Simulation summary

a free-standing (11-20) film of 11 cation layers cut from wurtzite (P63mc) GaN, bare
functional: r2SCAN+rVV10
remark: not checked against measurements
mean surface M–(μ_3-N) bond distance: 1.87 Å
avg. Bader charge of surface N (CN = 3): -1.53 e

free-standing wurtzite (P6_3mc) AlN(0001) slab with 6 cation layers, 2×2 cell, with 1 × (N³⁻ added on the positive face and N³⁻ taken off on the negative face) per 33 Å² cell
functional: r2SCAN+rVV10
remark: not checked against measurements
⟨M–N⟩ bond length of 3-coordinated N at the negative polar (P⁻) termination: 1.79 Å
mean atoms-in-molecules (AIM) charge per N atom bonded to 3 cations at the negative (P−) polar face: -2.31 e

free-standing (-111) slab of monoclinic (P21/c) HfO2 with 5 cation layers, 44 Å² surface cell, each side modified by 1 × (−3 O, +2 N)
functional: r2SCAN+rVV10
remark: not checked against measurements
mean surface M–(μ_3-N) bond distance: 2.15 Å
avg. Bader charge of surface N (CN = 3): -1.70 e
mean surface M–(μ_4-N) bond distance: 2.08 Å
avg. Bader charge of surface N (CN = 4): -1.63 e
mean surface M–(μ_3-O) bond distance: 2.14 Å
avg. Bader charge of surface O (CN = 3): -1.34 e